When CuPt-ordered Ga2AsSb(11-20) (film 4.2 angstroms in thickness) is calculated with DFT-PBE, the surface energy per unit area is 0.4 J/m^2.
We ran DFT-PBE on NbTiZrN3(010) (Imm2, #44) (film 6.6 angstroms in thickness) and found that its surface energy per unit area is 1.3 J/m^2.
We ran PET-MAD-S 1.6 (machine-learned potential) on Al4CuRh(100) (I422, #97) (film 12.0 angstroms in thickness) and found that its surface energy per unit area is 1.7 J/m^2.
We ran PET-MAD-S 1.6 (machine-learned potential) on α-tungsten(111) (film 21.1 angstroms in thickness) and found that its surface energy per unit area is 4.0 J/m^2. In experiments on W (Im-3m), the mean surface energy is 2.9 J/m².
We ran RPBE+D3 on the (11-20) surface of Ga2S3 (R-3) (9.3 Å film) (remark: doubtful: it includes the strain energy of another functional's geometry) and found that its surface energy per unit area is 0.2 J/m^2.
We ran WC on AlScN2(11-20) (P3m1, #156) (film 10.0 angstroms in thickness) (remark: doubtful: it includes the strain energy of another functional's geometry) and found that its surface energy per unit area is 1.6 J/m^2.
When CuTi2(001) (I4/mmm, #139) (film 15.9 angstroms in thickness) is calculated with DFT-PBEsol, the surface energy per unit area is 2.8 J/m^2.
We ran DFT (LDA) on TiGeSi(001) (C2/c, #15) (film 4.3 angstroms in thickness) (remark: doubtful: it includes the strain energy of another functional's geometry) and found that its surface energy per unit area is 1.9 J/m^2.
We ran WC on ZrHf2C3(10-10) (P-3m1, #164) (film 11.4 angstroms in thickness) (remark: doubtful: it includes the strain energy of another functional's geometry) and found that its surface energy per unit area is 4.2 J/m^2.
When FeB-type PtY(001) (film 11.0 angstroms in thickness) is calculated with DFT-PBEsol, the surface energy per unit area is 1.5 J/m^2.
We ran SevenNet-0 (machine-learned potential) on TiZrSr2O6(100) (I4/m, #87) (film 5.6 angstroms in thickness) and found that its surface energy per unit area is 0.8 J/m^2.
When the (100) facet of magnesium orthostannate (Mg2SnO4) (Pbam, #55) (film 13.0 angstroms in thickness) is calculated with PBE+D3 (remark: doubtful: it includes the strain energy of another functional's geometry), the surface energy per unit area is 1.9 J/m^2.
When Al9Rh2(001) (P2_1/c, #14) (film 4.3 angstroms in thickness) is calculated with SevenNet-0 (machine-learned potential), the surface energy per unit area is 1.3 J/m^2.
We ran MACE-MPA-0 (machine-learned potential) on β-AlGaO3(001) (film 22.2 angstroms in thickness) and found that its surface energy per unit area is 1.1 J/m^2.
We ran PET-OMat-S (machine-learned potential) on BiLiPd2(110) (P4/mmm, #123) (film 4.8 angstroms in thickness) and found that its surface energy per unit area is 0.4 J/m^2.
We ran DFT-PBEsol on the (100) surface of HfTiO4 (C2/m) (10.1 Å film) and found that its surface energy per unit area is 1.1 J/m^2.
When the (111) surface of Mg2Pb (Fm-3m) (8.0 Å film) is calculated with DFT-PBEsol, the surface energy per unit area is 0.5 J/m^2.
We ran revTPSS on the (10-10) facet of mercury sulfide (HgS) (P6_3mc, #186) (film 3.6 angstroms in thickness) (remark: doubtful: it includes the strain energy of another functional's geometry) and found that its surface energy per unit area is 0.1 J/m^2.
When alpha-cristobalite silica(100) (film 5.0 angstroms in thickness) is calculated with non-SCC DFTB (tight binding), the surface energy per unit area is 0.9 J/m^2. In the lab, SiO2 (phase not stated) shows a mean surface energy of 0.287 J/m².
When the (100) surface of TiIrO4 (I-4m2) (5.8 Å film) is calculated with vdW-DF2, the surface energy per unit area is 1.0 J/m^2.
When PdPtW(100) (Imm2, #44) (film 5.5 angstroms in thickness) is calculated with DFT (r2SCAN) (remark: doubtful: it includes the strain energy of another functional's geometry), the surface energy per unit area is 2.3 J/m^2.
When fluorite-type platinum dialuminide(111) (film 13.6 angstroms in thickness) is calculated with EAM (force field), the surface energy per unit area is 1.0 J/m^2.
We ran DFT-PBE on the (111) surface of L12 PtFe3 (Pm-3m) (6.5 Å film) and found that its surface energy per unit area is 1.9 J/m^2.
When Al3Ag2Ni(110) (P4/mmm, #123) (film 8.4 angstroms in thickness) is calculated with DFT-PBE, the surface energy per unit area is 1.0 J/m^2.
When Co2MoVSi2(100) (Pmn2_1, #31) (film 5.3 angstroms in thickness) is calculated with PET-OMat-S (machine-learned potential), the surface energy per unit area is 2.8 J/m^2.
When the (010) surface of CuAl3 (R-3m) (5.6 Å film) is calculated with DFT-PBE (remark: doubtful: it includes the strain energy of another functional's geometry), the surface energy per unit area is 1.0 J/m^2.
We ran DFT-PBE on VTiC2(110) (P4/mmm, #123) (film 12.6 angstroms in thickness) (remark: doubtful: it includes the strain energy of another functional's geometry) and found that its surface energy per unit area is 1.2 J/m^2.
We ran DFT-PBEsol on β-iron monoboride(001) (Pnma, #62) (film 4.0 angstroms in thickness) (remark: doubtful: it includes the strain energy of another functional's geometry) and found that its surface energy per unit area is 3.4 J/m^2.
When CsNC(010) (Amm2, #38) (film 17.2 angstroms in thickness) is calculated with DFT (LDA) (remark: doubtful: it includes the strain energy of another functional's geometry), the surface energy per unit area is 0.2 J/m^2.
When FeB-type manganese monoboride(001) (Pnma, #62) (film 4.1 angstroms in thickness) is calculated with DFT (LDA) (remark: doubtful: it includes the strain energy of another functional's geometry), the surface energy per unit area is 3.7 J/m^2.
We ran Stillinger-Weber (force field) on the (10-10) surface of cinnabar CdTe (P3121) (5.2 Å film) and found that its surface energy per unit area is 0.6 J/m^2.
When ZnHg3MgTe5(100) (Imm2, #44) (film 9.1 angstroms in thickness) is calculated with optB88-vdW (remark: doubtful: it includes the strain energy of another functional's geometry), the surface energy per unit area is 0.3 J/m^2.